DFT results

1. CGeSi4 [Imm2, #44], uniaxial strain ∥ [100]: +3%, transverse dimensions constant: PBEsol mean distance to the nearest neighbour 2.189 Å, shortest distance from Ge to its first shell of neighbours 2.342 Å, longest distance from Ge to its first shell of neighbours 2.345 Å
2. TiWO5 [I4mm, #107], using the HfWO5 cell parameters: PBEsol mean distance to the nearest neighbour 1.895 Å, mean distance from the Ti site to its 5 nearest neighbours 1.961 Å